Simulation summary

HSE06-D3(BJ)//r²SCAN+rVV10 with a ωB97M-V cluster correction run on α-cristobalite SiO2(101) with 4.9 single silanols per nm², reaction Y-O-H* + GaMe3 → Y-O-GaMe2* + CH4 (next cycle's ligand exchange; following O-H* + YCp3 → O-Y(C5H5)2* + CpH and then O-Y(C5H5)2* + H2O → O-Y(C5H5)(OH)* + CpH and then O-Y(C5H5)(OH)* + H2O → O-Y(OH)2* + CpH; the grafted Y is bonded to three O and one OH of the surface), 1.63 nm² cell (remark: r2SCAN+rVV10 missed its lab check on barriers; a surface group had already gained or lost an atom, unlike in the equation; the starting fragment isn't quite the equation's) finished: activation barrier (from the adsorbed state) = 1.59 eV, transition-state energy (relative to the separated reactants) = 0.13 eV, reverse barrier (from the adsorbed products) = 1.66 eV
RPBE//r²SCAN+rVV10 run on Ge(001)-(2×1) with no spectator adsorbates around the reaction site, reaction AsH2* → AsH* + H* (decomposition of an adsorbed fragment; the group's H moves to a surface Ge atom that is bonded to its site, and its As atom bonds to a surface Ge atom that is bonded to its site) at neighbouring atoms of two dimers in one row (Ge-AsH2 and Ge-H), in-plane supercell area 2.56 nm² (remark: r2SCAN+rVV10 missed its lab check on barriers) finished: activation barrier = 0.58 eV, reverse barrier = 0.62 eV